Computed values

monoclinic HfO2 in P21/c, C on O's site next to Nb on Hf's site, charge -2, spin 1/2, on the O site with 4 Hf at a mean 2.20 Å, about C1 symmetry, nucleus: Nb with 1 C at 1.99 Å and 6 O at 2.10 to 2.36 Å, part of the defect and with the most spin / PBEsol on HSE06 geometries (remark: not checked against measurements) / ⁹³Nb NQCC: 103 MHz
gaseous AlH(OSiH3), name: hydrido(siloxo)aluminium / binary-encounter-Bethe (BEB) theory on G0W0 levels//ωB97X-D3(BJ) (remark: this method missed its lab check) / maximum total electron ionization cross section σ_max: 9.50 Å²
amorphous oxide of In and Zn in the atomic ratio 1:5, O atom (bonded to 1 In and 3 Zn; 2.64 Å from the defect) at an O vacancy with one H 2.6 Å away (charge +1; as H on metal; the missing O was bonded to 1 In and 3 Zn; the metals nearest to the vacant site are Zn at 2.4 Å, Zn at 2.6 Å, Zn at 2.7 Å, In at 2.9 Å and Zn at 3.1 Å) / r²SCAN (remark: not checked against measurements; a learned potential made the glass; includes a lasting rearrangement of the glass; without the cell's charged background, about 0.2 eV higher per unit of positive charge; with the core hole its sign may differ) / initial-state O 1s core-level binding energy shift relative to the O average in the defect-free film: 0.33 eV / initial-state O 1s core-level binding energy shift relative to the same atom in the defect-free structure: 0.28 eV
amorphous oxide of In and Ga in the atomic ratio 1:2, O atom (bonded to 3 In; 3.10 Å from the defect) at an O vacancy holding one H (charge -1; as H on metal; the missing O was bonded to 3 In and 1 Ga; nearest metals Ga at 1.8 Å, In at 2.2 Å, In at 2.4 Å, In at 2.7 Å and Ga at 2.8 Å) / r²SCAN (remark: not checked against measurements; a learned potential made the glass; metals trap two of the electrons, and in HSE06 such forms are almost never as stable as charge +1; includes a lasting rearrangement of the glass; without the cell's charged background, about 0.2 eV higher per unit of positive charge; with the core hole its sign may differ) / initial-state O 1s core-level binding energy shift relative to the O average in the defect-free film: 0.18 eV / initial-state O 1s core-level binding energy shift relative to the same atom in the defect-free structure: 0.23 eV
Ce_Ga-substituted α-Ga2O3 (R-3c) at an Ce fraction of 1.56% on the Ga site, 6.5×10²⁰ cm⁻³, neutral dopants arranged periodically, fixed undoped r2SCAN cell, without spin-orbit interaction / TASK on r2SCAN geometries (remark: not checked against measurements; dopant states pin the Fermi level, so the carrier count is an estimate) / zone-folding-corrected conduction-band group velocity relative to the undoped band's, at the Fermi level that one electron per dopant would give: 0.98 / conduction-band unfolding weight at the nominal Fermi energy for one electron per impurity: 95 % / Ce character of the conduction band at the Fermi level corresponding to one electron per dopant: 1.8 % / fraction of the conduction band on the replaced host atom prior to doping, at the filling level for one electron per dopant: 0.9 %
amorphous In-Ga-Zn oxide (In:Ga:Zn = 1:3:2), O atom (bonded to 1 Ga and 2 Zn; 3.11 Å from the defect) at interstitial H (charge -1; as H on metal; nearest metals Ga at 1.8 Å, Zn at 1.8 Å, Zn at 2.8 Å, In at 2.9 Å and Ga at 3.1 Å) / r²SCAN (remark: not checked against measurements; a learned potential made the glass; usually not the lowest form at this charge; without the cell's charged background, about 0.2 eV higher per unit of positive charge; with the core hole its sign may differ) / initial-state O 1s core-level binding energy shift relative to the O average in the defect-free film: -0.31 eV / initial-state O 1s core-level binding energy shift relative to the same atom in the defect-free structure: -0.08 eV
amorphous oxide of In and Ga in the atomic ratio 3:1, In atom (bonded to 6 O; 3.02 Å from the defect) at interstitial H (charge -1; as H on metal; nearest metals Ga at 1.6 Å, Ga at 2.9 Å, In at 2.9 Å, In at 3.0 Å and Ga at 3.2 Å) / HSE06 on r2SCAN geometries (remark: such values missed their lab check, which had only other elements; a learned potential made the glass; usually not the lowest form at this charge) / ¹¹⁵In NQCC (C_Q): 363 MHz
Si-terminated HfSi(210) slab with SiI2N(CH3)2 adsorbed (bulk axes b < c < a) / rev-vdW-DF2 (remark: this method missed its lab check; some starts fell apart, so it may be short-lived) / E_form relative to CH4, NH3, SiH4, HI and H2 gases: -2.47 eV
Si diffusion in bulk Cu / GGA-PBEsol (remark: the same calculation in r2SCAN missed its lab check) / activation energy for diffusion (including any defect formation energy): 1.87 eV
HfZrO4 in Cmmm, Co on Hf's site / r2SCAN with HSE06 band edges (remark: less sure for a partly filled d or f shell; the host's gap may be too narrow; this method missed its lab check) / (0/−1) level relative to the valence band maximum: 1.35 eV / (0/−1) level's depth below the conduction band minimum: 3.95 eV / (−1/−2) level relative to the valence band maximum: 2.07 eV / (−1/−2) level's depth below the conduction band minimum: 3.22 eV / (−2/−3) level relative to the valence band maximum: 4.71 eV / (−2/−3) level's depth below the conduction band minimum: 0.59 eV
amorphous oxide of In and Zn in the atomic ratio 1:3, Zn atom (bonded to 4 O; 3.19 Å from the defect) (the higher in coupling of 2 such) at interstitial H (charge -1; as a hydroxyl; nearest metals Zn at 2.4 Å, Zn at 2.7 Å, Zn at 2.7 Å, In at 2.8 Å and In at 2.9 Å) / r²SCAN (remark: such values missed their lab check; a learned potential made the glass; it may ionize in a larger cell; metals trap two of the electrons, and in HSE06 such forms are almost never as stable as charge +1; includes a lasting rearrangement of the glass) / ⁶⁷Zn quadrupole coupling constant (C_Q): 15.5 MHz / ηQ: 0.51
pristine (0001) surface of hexagonal La2O3, ordered monolayer of the sulfonic acid C4H10O3S (R-SO3H → RSO3* + H*, R = butyl, H* on a surface anion), 2.99 × 10¹⁴ molecules/cm², 2 per cell / BEEF-vdW on rev-vdW-DF2 geometries (remark: this kind of calculation missed its lab check; such changes were mostly too negative; includes a rearrangement of the surface) / coating-induced vacuum level shift without band bending: -1.26 eV